Calculated properties

compound & symmetry & case & theory & remark & result \\
\hline
ALD surface step MoO$_{2}$Cl$_{2}$* + H* → MoO$_{2}$Cl* + HCl* on Mo(110) with 5.3 nm⁻² of preadsorbed H & - & 1.12 nm² surface supercell & harmonic transition-state theory on RPBE//rev-vdW-DF2 & it may split as it lands; only an estimate, as no saddle converged; may be too fast, as any rise to the separated fragments isn't counted & log10(k$_{f}$/s⁻¹) at 200 °C, per site at unit coverages -14.3; log10(k$_{f}$/s⁻¹) at 300 °C, per site at unit coverages -9.1; log10(k$_{f}$/s⁻¹) at 400 °C, per site at unit coverages -5.5 \\
monoclinic HfO2 & P21/c & Fe on Hf's site, charge +2, spin 3, about C1 symmetry & r²SCAN on HSE06 geometries & a lower, rearranged state exists & net spin magnetization summed over all Fe sites 3.44 electrons; net spin magnetization summed over all Hf sites -0.03 electrons; net spin magnetization summed over all O sites 2.60 electrons \\
amorphous Ga-Zn oxide (Ga:Zn = 1:1) & - & O atom (neighbours Ga at 1.83 Å (which has 3 O), Zn at 1.94 Å (4 O), Ga at 1.99 Å (5 O); 5.79 Å from the defect) at an O vacancy holding one H (charge 0; as H on metal; the missing O was bonded to 2 Ga and 1 Zn; nearest metals Zn at 1.9 Å, Ga at 1.9 Å, Ga at 2.3 Å, Zn at 3.3 Å and Ga at 3.3 Å) & LAK on r²SCAN geometries & a learned potential made the glass; this form is never the stable one in HSE06 & s-projected atomic spin population (PAW sphere) 0.004 electrons; p spin population ρ$_{p}$ inside the atom's PAW sphere 0.088 electrons \\
Al$_{2}$O$_{3}$ (amorphous, 7.2 surface OH per nm²) & - & intact adsorbed MgCp2, coverage 0.90 × 10¹⁴ cm⁻² & r²SCAN on r²SCAN+rVV10 geometries & one small patch, and a learned potential made the glass; the surface is metastable, as it has a lower form; partly dissociated, with a bond stretched by over 18%; a bond of the surface opens & ΔE$_{vac}$ relative to the adsorbate-free surface 0.85 eV \\
amorphous In-Ga oxide (In:Ga = 1:5) & - & O atom (bonded to 3 Ga at 1.84 to 2.00 Å), defect-free, quenched sample 2 & r²SCAN with semicore states & such values missed their lab check; a learned potential made the glass; the sign means little, as η is near 1 & C_Q(¹⁷O) 3.71 MHz \\
model native oxide of W: a-WO$_{3}$, 4.1 OH nm⁻² & - & reaction [C4H12NSi]H* + Ru(EtCp)2 → [C4H12NSi]Ru(EtCp)* + EtCpH (Ru(EtCp)2 = bis(ethylcyclopentadienyl)ruthenium) at a full inhibitor layer of bis(dimethylamino)dimethylsilane (bound by SiMe2(NMe2)2 + 2 H* → SiC4H13N* + C2H7N; 2.0 per nm²), less one molecule per cell,, lateral cell area 1.46 nm², under 10 Pa of gas & transition-state theory on optB88-vdW//r²SCAN+rVV10 & not checked against measurements; one patch of a glass that a learned potential made; with estimated vibrations & log k (base 10, k in s⁻¹) for the surface reaction from the adsorbed state at 250 °C -20.0 \\
bilayer of α-In2Se3-type In2S3 (fourfold side down) in AbBcA AbBcA stacking & - & site letters run upward through the stack, cations lowercase and anions uppercase & HSE06-D3(BJ) on r²SCAN+rVV10 geometries & not checked against measurements; a layer's own planes slip at some shifts, so it may keep its form only by symmetry; sensitive to the layer spacing, which this method didn't relax & energy relative to AbBcA BcCaB stacking 134.49 meV per unit cell \\
In-Ga-Zn oxide (amorphous, 3:1:2 metal atomic ratio) & - & Zn atom (bonded to 5 O at 1.94 to 2.29 Å), defect-free quenched configuration #7 & r²SCAN & such values missed their lab check; a learned potential made the glass & electric quadrupole interaction constant C_Q(⁶⁷Zn) 15.4 MHz; asymmetry parameter of the nuclear quadrupole interaction 0.71 \\
first activated complex in the rupture of the Si-N bond of the SiCN model cluster Si(CH$_{3}$)(OH)$_{2}$-NHSiH$_{3}$ by H2O in aqueous medium & - & 3 further explicit waters, in pure water, associative path; at this point: Si-O forms and H transfer & ωB97M-V/SMD//B3LYP-D4 & - & Si(central)–N(leaving) Wiberg index 0.41; intrinsic atomic orbital (IAO) charge on the Si center 1.73 e; leaving N atom charge (IAO) -0.93 e; Wiberg index for the partially formed Si-O bond 0.33 \\
rhombohedral-stacked WSe$_{2}$ bilayer in the AbA BcB configuration & - & biaxial strain ε = +4%, site order: bottom to top, uppercase = anion & r²SCAN+rVV10 & not checked against measurements & interlayer gap Δz between the interfacial atomic planes 3.220 Å; electrostatic potential of the top vacuum region relative to the bottom one -60.8 mV; interlayer shear mode frequency in the rigid-layer approximation 14.6 cm-1; rigid-layer LBM frequency 25.0 cm-1; energy spacing between the highest and second-highest valence bands at K 68 meV; mean on-site electrostatic potential of the top layer with respect to that of the bottom layer -60.2 mV \\
Hf(NEtMe)4 adsorbed on amorphous SiO2 with 2.1 OSiMe3 and 2.1 OH per nm² & - & coverage 0.69 per nm², intact & r²SCAN+rVV10 & one small patch, and a learned potential made the glass; the surface is metastable, as it has a lower form & surface distortion energy 0.08 eV; adsorbate deformation energy 0.05 eV; interaction energy (E$_{int}$) of the distorted fragments, adsorbate and surface -1.07 eV; nonlocal dispersion component of E$_{ads}$ -0.86 eV \\
reaction MoBr2(CO)3(g) → MoBr(CO)3(g) + Br(g) & - & - & r²SCAN-D4//ωB97X-D3(BJ) & not checked against measurements; a ground state's spin is unsure & bond dissociation energy at 0 K 2.63 eV \\
Cu$_{2}$O(100) slab with 5.6 bridge-bonded OH per nm² (native Cu oxide model) & - & reaction HfCl4 → HfCl3* + Cl* at a full inhibitor layer of butanethiol (bound by BuSH + OH* → C4H9S* + H2O; 5.6 per nm²), less one molecule per cell,, 1.43 nm² surface unit cell & rev-vdW-DF2//r²SCAN+rVV10 & not checked against measurements; from a constrained structure, not a true saddle; the top may be a constrained point on the way into the layer & energy of the transition state with respect to the separated reactants 0.69 eV; ΔE$_{TS}$, inhibited minus uninhibited surface, each at its best site 1.50 eV \\
pristine wurtzite ZnO(10$\bar{1}$0) & - & etch step COF2(g) → COF (on 1 O and 1 Zn) + F (on 2 Zn) (COF2 breaking its C-F bond), 1.34 nm² supercell & r²SCAN+rVV10 & not checked against measurements; the path starts from an adduct; the saddle covers only a later part of the step; the saddle covers only part of the step & reverse barrier height 1.04 eV \\
an isolated pair of neutral Sb and Hg atoms & - & lowest electronic state found, classical scattering by the repulsive part of the potential, by centre-of-mass energy & scalar-relativistic r²SCAN & not checked against measurements & transport cross-section σ$_{tr}$ at E = 100 eV 5.86 Å²; transport cross-section σ$_{tr}$ at E = 300 eV 3.90 Å²; transport cross-section σ$_{tr}$ at E = 1000 eV 2.26 Å²; transport cross-section σ$_{tr}$ at E = 3000 eV 1.27 Å² \\
4-layer stack of InSe in AbbA BccB AbbA BccB stacking & - & stacking written from the bottom layer up, anion sites capitalized, field-effect doping with two symmetric gates, 300 K electronic temperature, no relaxation upon doping & rev-vdW-DF2 & not checked against measurements; rough if the carriers fill a light pocket & μ − E$_{VBM}$ at an areal hole density of 3×10¹³ cm⁻² 7 meV; μ − E$_{VBM}$ at an areal hole density of 1×10¹³ cm⁻² 45 meV; μ − E$_{VBM}$ at an areal hole density of 0.3×10¹³ cm⁻² 78 meV; Fermi energy measured from the conduction band edge at a sheet electron density of 0.3×10¹³ cm⁻² 71 meV; Fermi energy measured from the conduction band edge at a sheet electron density of 1×10¹³ cm⁻² 152 meV; Fermi energy measured from the conduction band edge at a sheet electron density of 3×10¹³ cm⁻² 404 meV \\